Calculated properties

crystal, symmetry, system, method, remark, result
In4P3As, #8, "+1% (010) biaxial strain, out-of-plane dimension fixed", HSE06@PBE, -, calculated lowest direct bandgap 0.853 eV
InNaCs2Cl6, #225, -, DFT-PBE, doubtful, hole conductivity effective mass (directional harmonic mean) 1.644 m_0
Tl3AsS3, #160, "(11-20) biaxial strain, ε = +1%", HSE06@PBE, -, calculated lowest direct bandgap 1.361 eV
BiSbI6, -, isolated sheet, DFT-PBEsol, -, lowest optical phonon frequency at Γ (imaginary shown as negative) 26.31 cm^-1